First-principles data

| compound | method | remark | Al-O bond length within the adsorbate [Å] | C-O bond length within the adsorbate [Å] |
|---|---|---|---|---|
| adsorbed Al(CH3CH(CH3)O)(CH3)2 on γ-TiAl(110) with Al termination | rev-vdW-DF2 | - | 1.88 | 1.46 |
| Al(CH3CH(CH2)CH3)2(CH3O) adsorbed on Al-terminated Al3Ta(110) | rev-vdW-DF2 | a bond is so stretched that an adsorbate may be little more than its pieces; some starts fell apart, so it may be short-lived | 1.87 | 1.43 |